Simulation summary

We ran DFT-PBEsol on FeCoO₂ (P3m1) (+1.5% uniaxial deformation along [0001], cell otherwise fixed) and found that its net magnetic moment is 1.75 μB per atom. When HfZr₃Ti₂N₆ (P-3m1) (+1% [11-20] uniaxial strain) is calculated with DFT-PBEsol, the mean transverse strain is -0.259 %. We ran PET-OMat-S (machine-learned potential) on Ta₂NbN₃ (P-6) and found that its formation energy is -1.14 eV per atom. We ran MEAM (force field) on MnFe₂Ni₉ (Cmmm) (remark: without LO-TO splitting) and found that its highest zone-center phonon frequency is 306 cm⁻¹. When Pb₂SnS₂Se (Imm2) (+2% [100] uniaxial strain) is calculated with DFT (LDA), the volume is 25.1 Å³ per atom. When MgZn₅O₆ (P-4m2) (-1.5% [100] uniaxial strain) is calculated with rigid-ion Morse (force field), the volume is 11.7 Å³ per atom. When Ta2NbP3 (P-3m1) is calculated with DFT-PBEsol, the formation energy is -0.57 eV per atom. We ran DFT (LDA) on AlB₃N₃As (P3m1) and found that its density of states within about 0.2 eV of the Fermi level is 0.226 states/eV per atom.